Compound & Space group & Case & Method & Calculated VBM–CBM gap [eV] & measured \\
\hline
Ag$_3$Al & No. 221 & - & PBEsol & 0.00 & - \\
alpha-cristobalite O$_2$Si & No. 92 & (0 0 1) slab, 10.7 Å thick layer & r2SCAN & 4.14 & bulk O2Si (amorphous, fused silica): band gap = 8.9 eV \\